Simulation summary

β-Ga₂O₃, tin-zinc pair (Sn_Ga–Zn_Ga), charge +1, spin 1/2, on the Ga site with 4 O at a mean 1.84 Å and the Ga site with 6 O at a mean 2.00 Å, about Cs symmetry, nucleus: Ga with 4 O at 1.83 to 1.87 Å, 4.44 Å from the atom with the most spin, mean of 2 alike by DD-PBE0 on HSE06 geometries => ⁶⁹Ga quadrupolar coupling constant CQ -15.1 MHz, Voronoi spin population of the atom 0.001 electrons
GaN, indium-vacancy pair (In_Ga–V_Ga), charge -1, spin 1, about Cs symmetry, nucleus: Ga with 4 N at 1.92 to 1.95 Å, 1.93 Å from the atom with the most spin, mean of 2 alike by HSE06 (remark: the sign means little, as η is near 1) => ⁶⁹Ga quadrupolar coupling constant CQ -9.59 MHz, quadrupolar asymmetry parameter ηQ 0.98